Simulation summary

## the first transition state in the aqueous cleavage of the In-As bond of In(OH)2(H2O)-AsH2 (a cluster model of InAs) by acid hydrolysis with H3O⁺, 2 further explicit waters, etchant at 1 mol/L, hydrolysis; at this point: 3 H transfers
B3LYP-D4/C-PCM results
In–As distance to the leaving group: 2.578 Å
magnitude of the imaginary frequency ν‡: 1010 1/cm